Calculated properties

According to GGA-PBEsol, ScZn2 [P6/mmm] has a bulk resistivity × MFP, directional mean of 8.977 10⁻¹⁶ Ω m², a resistivity–mean free path product in the basal plane of 11.45 10⁻¹⁶ Ω m², a ρλ along the c-axis of 6.268 10⁻¹⁶ Ω m², a ν (Hill average) of 0.230, a longitudinal sound velocity v$_{l}$ (polycrystalline) of 5.303 km/s and a transverse sound velocity v$_{t}$ of the polycrystalline aggregate of 3.141 km/s.

According to GGA-PBEsol, GaPdLa [P-6m2] has a bulk resistivity × MFP, directional mean of 11.49 10⁻¹⁶ Ω m², a resistivity–mean free path product in the basal plane of 11.37 10⁻¹⁶ Ω m², a ρλ along the c-axis of 11.76 10⁻¹⁶ Ω m², a ν (Hill average) of 0.408, a longitudinal sound velocity v$_{l}$ (polycrystalline) of 3.550 km/s and a transverse sound velocity v$_{t}$ of the polycrystalline aggregate of 1.397 km/s.

According to GGA-PBEsol, AlZnCuAg [P4mm] has a bulk resistivity × MFP, directional mean of 11.53 10⁻¹⁶ Ω m², a resistivity–mean free path product in the basal plane of 10.63 10⁻¹⁶ Ω m², a ρλ along the c-axis of 13.85 10⁻¹⁶ Ω m², a ν (Hill average) of 0.362, a longitudinal sound velocity v$_{l}$ (polycrystalline) of 4.710 km/s and a transverse sound velocity v$_{t}$ of the polycrystalline aggregate of 2.189 km/s.

At the GGA-PBEsol level, ZrPdAg2 [I4/mmm] shows a bulk resistivity × MFP, directional mean of 14.37 10⁻¹⁶ Ω m², a resistivity–mean free path product in the basal plane of 11.16 10⁻¹⁶ Ω m², a ρλ along the c-axis of 33.85 10⁻¹⁶ Ω m², a ν (Hill average) of 0.387, a longitudinal sound velocity v$_{l}$ (polycrystalline) of 4.416 km/s and a transverse sound velocity v$_{t}$ of the polycrystalline aggregate of 1.897 km/s.

At the GGA-PBEsol level, W$_{3}$V$_{2}$ [R-3m] (remark: doubtful) shows a bulk resistivity × MFP, directional mean of 8.807 10⁻¹⁶ Ω m².

At the GGA-PBEsol level, Zn$_{3}$Pt [P4/mmm] shows a bulk resistivity × MFP, directional mean of 9.428 10⁻¹⁶ Ω m², a resistivity–mean free path product in the basal plane of 10.55 10⁻¹⁶ Ω m², a ρλ along the c-axis of 7.776 10⁻¹⁶ Ω m², a ν (Hill average) of 0.391, a longitudinal sound velocity v$_{l}$ (polycrystalline) of 3.723 km/s and a transverse sound velocity v$_{t}$ of the polycrystalline aggregate of 1.577 km/s.

At the GGA-PBEsol level, Au$_{3}$Nb [P4/mmm] shows a bulk resistivity × MFP, directional mean of 8.764 10⁻¹⁶ Ω m², a resistivity–mean free path product in the basal plane of 7.244 10⁻¹⁶ Ω m², a ρλ along the c-axis of 15.10 10⁻¹⁶ Ω m², a ν (Hill average) of 0.380, a longitudinal sound velocity v$_{l}$ (polycrystalline) of 3.859 km/s and a transverse sound velocity v$_{t}$ of the polycrystalline aggregate of 1.700 km/s.

According to GGA-PBEsol, Cu$_{2}$SrBa [P4/mmm] has a bulk resistivity × MFP, directional mean of 12.97 10⁻¹⁶ Ω m², a resistivity–mean free path product in the basal plane of 12.33 10⁻¹⁶ Ω m², a ρλ along the c-axis of 14.46 10⁻¹⁶ Ω m², a ν (Hill average) of 0.275, a longitudinal sound velocity v$_{l}$ (polycrystalline) of 3.108 km/s and a transverse sound velocity v$_{t}$ of the polycrystalline aggregate of 1.731 km/s.